First-principles data

According to HSE06+SOC, holes in NASICON-type AgTi2P3O12 has a Seebeck coefficient at 900 K (doping 1e+18 per cm³) of 801 μV/K, a Seebeck coefficient at 900 K (doping 1e+19 per cm³) of 603 μV/K, a Seebeck coefficient at 900 K (doping 1e+20 per cm³) of 405 μV/K and a Seebeck coefficient at 900 K (doping 1e+21 per cm³) of 206 μV/K. At the HSE06+SOC level, electron transport in rhombohedral KSbP2O8 in R-3 shows a Seebeck coefficient at 900 K (doping 1e+18 per cm³) of -633 μV/K, a Seebeck coefficient at 900 K (doping 1e+19 per cm³) of -435 μV/K, a Seebeck coefficient at 900 K (doping 1e+20 per cm³) of -242 μV/K and a Seebeck coefficient at 900 K (doping 1e+21 per cm³) of -69 μV/K. At the r2SCAN+SOC level, holes in monoclinic Y3LiSi2O8F2 in C2/c (remark: The holes are so heavy that they may hop rather than move in bands, which the calculation assumes) shows a Seebeck coefficient at 900 K (doping 1e+18 per cm³) of 817 μV/K, a Seebeck coefficient at 900 K (doping 1e+19 per cm³) of 618 μV/K, a Seebeck coefficient at 900 K (doping 1e+20 per cm³) of 420 μV/K and a Seebeck coefficient at 900 K (doping 1e+21 per cm³) of 224 μV/K. At the r2SCAN+SOC level, holes in GaTaF6 in Fm-3m shows a Seebeck coefficient at 900 K (doping 1e+18 per cm³) of 755 μV/K, a Seebeck coefficient at 900 K (doping 1e+19 per cm³) of 557 μV/K, a Seebeck coefficient at 900 K (doping 1e+20 per cm³) of 359 μV/K and a Seebeck coefficient at 900 K (doping 1e+21 per cm³) of 164 μV/K. According to r2SCAN+SOC, electron transport in monoclinic SnSrSe2 in Cm (remark: The undoped crystal's own electrons and holes change the coefficient by 10 μV/K or more up to 10¹⁸ per cm³ at 600 K and up to 10¹⁹ at 900 K, and the second set's often at heavier doping and lower temperature too. Those values hang on the gap, and on giving electrons and holes the same relaxation time. r2SCAN usually makes a gap too narrow. HSE06 gives these bands a gap of 0.62 eV) has a Seebeck coefficient at 900 K (doping 1e+18 per cm³) of -167 μV/K, a Seebeck coefficient at 900 K (doping 1e+19 per cm³) of -322 μV/K and a Seebeck coefficient at 900 K (doping 1e+20 per cm³) of -166 μV/K. At the HSE06+SOC level, electron transport in tetragonal Ni4Ti2ZrSb4 in I-42m shows a Seebeck coefficient at 900 K (doping 1e+18 per cm³) of -262 μV/K, a Seebeck coefficient at 900 K (doping 1e+19 per cm³) of -490 μV/K, a Seebeck coefficient at 900 K (doping 1e+20 per cm³) of -315 μV/K and a Seebeck coefficient at 900 K (doping 1e+21 per cm³) of -141 μV/K. According to HSE06+SOC, holes in monoclinic ZrCu2TeSeS in C2/m has a Seebeck coefficient at 900 K (doping 1e+18 per cm³) of 346 μV/K, a Seebeck coefficient at 900 K (doping 1e+19 per cm³) of 335 μV/K and a Seebeck coefficient at 900 K (doping 1e+20 per cm³) of 150 μV/K. At the HSE06+SOC level, electron transport in Zn2SiO4-I shows a Seebeck coefficient at 900 K (doping 1e+18 per cm³) of -518 μV/K, a Seebeck coefficient at 900 K (doping 1e+19 per cm³) of -322 μV/K and a Seebeck coefficient at 900 K (doping 1e+20 per cm³) of -143 μV/K. At the HSE06+SOC level, holes in SnW2O8 in P2/c (remark: The holes are so heavy that they may hop rather than move in bands, which the calculation assumes) shows a Seebeck coefficient at 900 K (doping 1e+18 per cm³) of 870 μV/K, a Seebeck coefficient at 900 K (doping 1e+19 per cm³) of 672 μV/K, a Seebeck coefficient at 900 K (doping 1e+20 per cm³) of 474 μV/K and a Seebeck coefficient at 900 K (doping 1e+21 per cm³) of 275 μV/K. According to HSE06+SOC, holes in orthorhombic BeMgTe2 in Pmn2_1 has a Seebeck coefficient at 900 K (doping 1e+18 per cm³) of 615 μV/K, a Seebeck coefficient at 900 K (doping 1e+19 per cm³) of 418 μV/K, a Seebeck coefficient at 900 K (doping 1e+20 per cm³) of 235 μV/K and a Seebeck coefficient at 900 K (doping 1e+21 per cm³) of 94 μV/K. At the HSE06+SOC level, holes in triclinic Ga4Ba3O9 in P-1 (remark: The holes are so heavy that they may hop rather than move in bands, which the calculation assumes) shows a Seebeck coefficient at 900 K (doping 1e+18 per cm³) of 836 μV/K, a Seebeck coefficient at 900 K (doping 1e+19 per cm³) of 637 μV/K, a Seebeck coefficient at 900 K (doping 1e+20 per cm³) of 439 μV/K and a Seebeck coefficient at 900 K (doping 1e+21 per cm³) of 242 μV/K. At the r2SCAN+SOC level, electron transport in orthorhombic AgSrAsO4 in Cmcm shows a Seebeck coefficient at 900 K (doping 1e+18 per cm³) of -516 μV/K, a Seebeck coefficient at 900 K (doping 1e+19 per cm³) of -319 μV/K and a Seebeck coefficient at 900 K (doping 1e+20 per cm³) of -141 μV/K.